DFT results

With RPBE ΔSCF on r²SCAN+rVV10 geometries, we obtain for a C atom (bonded to 3 H and C; one of 2 alike) of intact adsorbed HNEt2 on pristine Mo(110) (coverage 0.89 × 10¹⁴ cm⁻²) (remark: its lab check passed, but had no case like this) a core-level C 1s binding energy (from the Fermi level, calibrated to one measured line) of 285.05 eV.

With PBEsol ΔSCF on r²SCAN+rVV10 geometries, we obtain for a C atom (bonded to O and Ru, and to 3 Co of the surface; one of 2 alike) of intact adsorbed tricarbonyl(1,3-cyclohexadiene)ruthenium on bare Co(0001) (coverage 1.19 per nm²) (remark: its lab check passed, but had no case like this) a core-level C 1s binding energy (from the Fermi level, calibrated to one measured line) of 285.45 eV.

Calculations on a C atom (bonded to 3 H and N; one of 6 alike) of intact adsorbed Al(NMe2)3 on a-HfO₂ functionalized with OH at 6.7 groups/nm² (coverage 0.84 × 10¹⁴ cm⁻²) with PBEsol ΔSCF on r²SCAN+rVV10 geometries (remark: its lab check passed, but had no case like this; one small patch, and a learned potential made the glass; at best metastable, as a reacted form is lower) yield a core-level C 1s binding energy (from the vacuum level of the adsorbate-free surface, calibrated to one measured line) of 289.88 eV.

With r²SCAN ΔSCF on r²SCAN+rVV10 geometries, we obtain for a C atom (in C4F6; bonded to F and 2 C; one of 2 alike) of reacted hexafluorobutadiene (rearranged) on bare anatase TiO2(101) (coverage 0.86 per nm²) (remark: its lab check passed, but had no case like this; other products may be lower) a core-level C 1s binding energy (from the vacuum level of the adsorbate-free surface, calibrated to one measured line) of 294.16 eV.

With PBEsol ΔSCF on r²SCAN+rVV10 geometries, we obtain for a C atom (bonded to 2 H and 2 C; one of 5 alike) of intact adsorbed (1,5-cyclooctadiene)(ethylcyclopentadienyl)iridium on pristine Ir(111) (coverage 0.63 × 10¹⁴ cm⁻²) (remark: its lab check passed, but had no case like this; partly dissociated, with a bond stretched by over 18%) a core-level C 1s binding energy (from the Fermi level, calibrated to one measured line) of 284.10 eV.

With PBEsol ΔSCF on r²SCAN+rVV10 geometries, we obtain for a surface C atom (bonded to 3 C, and to Cl of the adsorbate; 0.1 Å above the adsorbate-free surface's top heavy atom) beside reacted SiCl4 (split into Cl3Si (on C) and Cl (on C)) on symmetrically dimerized bare diamond(100)(2×1) surface (coverage 0.99 × 10¹⁴ cm⁻²) (remark: its lab check passed, but had no case like this; other products may be lower) a core-level C 1s binding energy (from the vacuum level of the adsorbate-free surface, calibrated to one measured line) of 292.02 eV and a core-level C 1s binding-energy shift (relative to the substrate's own line) of 0.96 eV.

Calculations on a C atom (in a molecule with no bond to the surface; bonded to 2 H, O and C) of intact adsorbed BuOH on β-Si₃N₄(0001) surface with 6.0 NH₂ and 6.0 NH groups per nm² (coverage 0.67 × 10¹⁴ cm⁻²) with PBEsol ΔSCF on r²SCAN+rVV10 geometries (remark: its lab check passed, but had no case like this) yield a core-level C 1s binding energy (from the vacuum level of the adsorbate-free surface, calibrated to one measured line) of 290.46 eV.

With PBEsol ΔSCF on r²SCAN+rVV10 geometries, we obtain for a C atom (bonded to 3 H and N; C-N 1.44 Å) of intact adsorbed HfCp(NMe2)3 on clean In₂O₃(111) (bixbyite, space group Ia-3) (coverage 0.56 × 10¹⁴ cm⁻²) (remark: its lab check passed, but had no case like this; at best metastable, as a reacted form is lower) a core-level C 1s binding energy (from the vacuum level of the adsorbate-free surface, calibrated to one measured line) of 290.46 eV.

Calculations on a C atom (bonded to 2 O and C, and to O of the surface) of intact adsorbed CF3COOH on bare monoclinic ZrO2(-111) (coverage 0.75 per nm²) with HSE06 ΔSCF on r²SCAN+rVV10 geometries (remark: its lab check passed, but had no case like this; at best metastable, as a reacted form is lower; a bond of the surface opens) yield a core-level C 1s binding energy (from the vacuum level of the adsorbate-free surface, calibrated to one measured line) of 294.85 eV.

With r²SCAN ΔSCF on r²SCAN+rVV10 geometries, we obtain for a C atom (bonded to H and 2 C, and to Ru of the surface; one of 2 alike) of intact adsorbed NiCp2 on (0001) face of ruthenium with 25% of its hcp hollows filled by oxygen in a 2×2 superstructure (coverage 0.99 × 10¹⁴ cm⁻²) (remark: its lab check passed, but had no case like this; partly dissociated, with a bond stretched by over 18%) a core-level C 1s binding energy (from the Fermi level, calibrated to one measured line) of 283.31 eV.

With HSE06 ΔSCF on r²SCAN+rVV10 geometries, we obtain for a C atom (in C9H17N2O3Ti; bonded to H and 2 C; C-C 1.34 to 1.49 Å) of the adsorbed product of the step O-Ti(C5H5)(NMe2)2* + O3 → O-Ti(NMe2)2(C5H5O3)* (earlier: TiCp(NMe2)3 binds at O-H and loses NMe2 as HNMe2) on α-cristobalite SiO2(101) with 4.9 single silanols per nm² (coverage 0.61 per nm²) (remark: its lab check passed, but had no case like this; the product may have lower forms) a core-level C 1s binding energy (from the vacuum level of the adsorbate-free surface, calibrated to one measured line) of 289.76 eV.

Calculations on a C atom (in C2H5; bonded to 3 H and C; one of 2 alike) of the adsorbed product of the step ZnEt* → Zn* + Et* (earlier: ZnEt2 dissociates at its bond to Et) on bare Cu(111) (coverage 1.14 per nm²) with RPBE ΔSCF on r²SCAN+rVV10 geometries (remark: its lab check passed, but had no case like this; the product may have lower forms) yield a core-level C 1s binding energy (from the Fermi level, calibrated to one measured line) of 284.44 eV.

Calculations on a C atom (bonded to H, 2 C and Pt) of intact adsorbed Pt(MeCp)Me3 on a-InGaZnO₄ functionalized with OH at 6.9 groups/nm² (coverage 0.86 × 10¹⁴ cm⁻²) with PBEsol ΔSCF on r²SCAN+rVV10 geometries (remark: its lab check passed, but had no case like this; one small patch, and a learned potential made the glass; the surface is metastable, as it has a lower form; partly dissociated, with a bond stretched by over 18%; a bond of the surface opens) yield a core-level C 1s binding energy (from the vacuum level of the adsorbate-free surface, calibrated to one measured line) of 288.72 eV.

Calculations on a C atom (bonded to 2 H, O and C) of intact adsorbed EtOH on pristine Ta(110) (coverage 0.81 × 10¹⁴ cm⁻²) with r²SCAN ΔSCF on r²SCAN+rVV10 geometries (remark: at best metastable, as a reacted form is lower) yield a core-level C 1s binding energy (from the Fermi level, calibrated to one measured line) of 286.60 eV.

Calculations on a C atom (in C2H5Ga; bonded to 2 H, C and Ga) of reacted GaEt3 (split into C2H5Ga (on Pt) and 2 × C2H5 (on Pt)) on pristine Pt(111) (coverage 0.94 × 10¹⁴ cm⁻²) with r²SCAN ΔSCF on r²SCAN+rVV10 geometries (remark: its lab check passed, but had no case like this; other products may be lower) yield a core-level C 1s binding energy (from the Fermi level, calibrated to one measured line) of 283.69 eV.

With PBEsol ΔSCF on r²SCAN+rVV10 geometries, we obtain for a C atom (in CH3Al; bonded to 3 H and Al) of the adsorbed product of the step AlMe2* → AlMe* + Me* (earlier: AlMe3 monomer dissociates at its bond to Me) on bare wurtzite ZnO(10-10) surface (coverage 0.75 × 10¹⁴ cm⁻²) (remark: its lab check passed, but had no case like this; the product may have lower forms) a core-level C 1s binding energy (from the vacuum level of the adsorbate-free surface, calibrated to one measured line) of 288.93 eV.

Calculations on a C atom (in C2H6Pt; bonded to 3 H and Pt) of reacted Pt(MeCp)Me3 (split into C2H6Pt (on Ni and Si), C6H7 (on Ni and Si) and CH3 (on Si)) on bare, unpassivated NiSi(010) (space group No. 62, Pnma setting, b shortest) (coverage 0.89 × 10¹⁴ cm⁻²) with r²SCAN ΔSCF on r²SCAN+rVV10 geometries (remark: its lab check passed, but had no case like this; the thin slab distorts; the surface is metastable, as it has a lower form; other products may be lower) yield a core-level C 1s binding energy (from the Fermi level, calibrated to one measured line) of 283.42 eV.

Calculations on a C atom (bonded to O and Co; one of 2 alike) of intact adsorbed CoCp(CO)2 on pristine Al(111) (coverage 0.91 × 10¹⁴ cm⁻²) with PBEsol ΔSCF on r²SCAN+rVV10 geometries (remark: its lab check passed, but had no case like this; partly dissociated, with a bond stretched by over 18%) yield a core-level C 1s binding energy (from the Fermi level, calibrated to one measured line) of 286.19 eV.

With HSE06 ΔSCF on r²SCAN+rVV10 geometries, we obtain for a C atom (bonded to O and Mo, and to O and 2 Cu of the surface) of intact adsorbed Mo(CO)6 on clean Cu₂O(111) surface (coverage 0.81 × 10¹⁴ cm⁻²) (remark: its lab check passed, but had no case like this; another termination may be more stable; the surface is metastable, as it has a lower form; partly dissociated, with a bond stretched by over 18%; includes a rearrangement of the slab; a bond of the surface opens; less sure, as electrons probably drifted into a level that the hole pulls down) a core-level C 1s binding energy (from the vacuum level of the adsorbate-free surface, calibrated to one measured line) of 292.83 eV.

Calculations on a C atom (in C2H5; bonded to 2 H and C, and to Rh of the surface; one of 2 alike) of the adsorbed product of the step ZnEt* → Zn* + Et* (earlier: ZnEt2 dissociates at its bond to Et) on bare Rh(111) (coverage 1.01 per nm²) with RPBE ΔSCF on r²SCAN+rVV10 geometries (remark: its lab check passed, but had no case like this; the product may have lower forms) yield a core-level C 1s binding energy (from the Fermi level, calibrated to one measured line) of 283.08 eV.

Calculations on a C atom (in C5H7NiO2; bonded to H and 2 C) of the adsorbed product of the step Si-H* + Ni(acac)2 → Si-Ni(acac)* + Hacac on H/Si(100)-(2×1) (1 ML, one H per dimer atom) (coverage 0.85 × 10¹⁴ cm⁻²) with HSE06 ΔSCF on r²SCAN+rVV10 geometries (remark: its lab check passed, but had no case like this; the product may have lower forms) yield a core-level C 1s binding energy (from the vacuum level of the adsorbate-free surface, calibrated to one measured line) of 288.46 eV.

Calculations on an added C atom (bonded to 3 W at 2.03 to 2.54 Å and 2 Hf at 2.23 to 2.36 Å; 1.5 Å outside the electrode's outer plane) at C on O's site (1.5 Å outside the electrode's outer plane) in a stack of W(110)/m-HfO₂(010)/W(110) MIM structure with 5.6 added oxygen atoms per nm² with PBEsol ΔSCF on r²SCAN geometries (remark: atoms' shifts narrowly missed their lab check; one small model of the interface; the oxide's binding energies are probably too high) yield a core-level C 1s binding energy (from the Fermi level, calibrated to one measured line) of 282.67 eV.

With PBEsol ΔSCF on r²SCAN+rVV10 geometries, we obtain for a C atom (in C4H10AlO; bonded to 3 H and C; one of 2 alike) of the adsorbed product of the step O-H* + AlMe2(OiPr) → O-AlMe(OiPr)* + CH4 on hydroxyl-covered hexagonal La₂O₃(0001) bearing 10.0 OH groups per square nanometer (coverage 0.83 × 10¹⁴ cm⁻²) (remark: its lab check passed, but had no case like this; one of several forms of this termination; the surface is metastable, as it has a lower form; the product may have lower forms; a little less sure, as it converged slowly) a core-level C 1s binding energy (from the vacuum level of the adsorbate-free surface, calibrated to one measured line) of 288.96 eV.

Calculations on a C atom (in C2H6N; bonded to 3 H and N; one of 2 alike) of the adsorbed product of the step Hf(NMe2)4 → Hf(NMe2)3* + NMe2* on clean InAs(110) surface (coverage 0.64 × 10¹⁴ cm⁻²) with PBEsol ΔSCF on r²SCAN+rVV10 geometries (remark: its lab check passed, but had no case like this; the product may have lower forms) yield a core-level C 1s binding energy (from the vacuum level of the adsorbate-free surface, calibrated to one measured line) of 289.39 eV.

With HSE06 ΔSCF on r²SCAN+rVV10 geometries, we obtain for a C atom (in C5O5W; bonded to O and W; C-O 1.15 Å, C-W 1.96 Å) of the adsorbed product of the step W(CO)6 → W(CO)5* + CO on hydroxylated α-Al₂O₃(0001) (15.3 bridging OH/nm²) (coverage 0.73 × 10¹⁴ cm⁻²) (remark: its lab check passed, but had no case like this; the product may have lower forms) a core-level C 1s binding energy (from the vacuum level of the adsorbate-free surface, calibrated to one measured line) of 291.02 eV.

Calculations on a C atom (in C2H5Zn; bonded to 3 H and C) of the adsorbed product of the step O-H* + ZnEt2 → O-ZnEt* + C2H6 on GaN(0001), with OH on three in four of the top Ga atoms and H2O on the rest (coverage 0.95 per nm²) with HSE06 ΔSCF on r²SCAN+rVV10 geometries (remark: its lab check passed, but had no case like this; the slab has an unscreened polarization field; the surface is metastable, as it has a lower form; the slab's own field lowers the top's lines by roughly 0.2 eV against the substrate's; the product may have lower forms) yield a core-level C 1s binding energy (from the vacuum level of the adsorbate-free surface, calibrated to one measured line) of 289.09 eV.

With HSE06 ΔSCF on r²SCAN+rVV10 geometries, we obtain for a C atom (in C4H10AlO; bonded to 3 H and C; 3.2 Å above the adsorbate-free surface's top heavy atom) of reacted AlMe2(OiPr) (split into C4H10AlO (on Ga and O) and CH3 (on Ga)) on bare β-Ga₂O₃ (010) surface (coverage 0.73 × 10¹⁴ cm⁻²) (remark: its lab check passed, but had no case like this; the surface is metastable, as it has a lower form; other products may be lower) a core-level C 1s binding energy (from the vacuum level of the adsorbate-free surface, calibrated to one measured line) of 289.94 eV.